Calculations on Mg₂P₂Se₆ (R3̄, no. 148) with r²SCAN+rVV10 yield a net moment of 0.00 μB/atom. Calculations on Ga₄Cu₃AgTe₈ (P1, no. 1) with r²SCAN+rVV10 yield a shear modulus of 25 GPa and a Young's modulus of 65 GPa. Calculations on Al₈GeO₁₄ (Pmc2₁, no. 26) with r2SCAN yield a net moment of 0.00 μB/atom. Calculations on ZrY₄N₅ (C2/m, no. 12) with r2SCAN yield a mean surface energy of the equilibrium shape of 1.22 J/m², a share of the equilibrium shape on its main form of face of 67 %, a flatness of the equilibrium shape of 1.004, an elongation of the equilibrium shape of 1.01, a sphericity of the equilibrium shape of 0.81 and a formation energy of a 5 nm particle of -1.815 eV per atom. With r2SCAN, we obtain for ScPtAl (Pnma) a shear modulus of 36 GPa and a Young's modulus of 100 GPa. Calculations on InZn₃Y₄ (R3̄m, no. 166) with r2SCAN yield a net moment of 0.00 μB/atom. Calculations on AuMn₆As₇O₂₄ (P2₁/m, no. 11) with r²SCAN+U yield a volume of 13.0 Å³/atom. With r²SCAN+rVV10, we obtain for a neutral Se-site vacancy in In₂Hg₃Se₆ (R3, no. 146) (Se-rich growth conditions) a defect formation energy of 0.65 eV.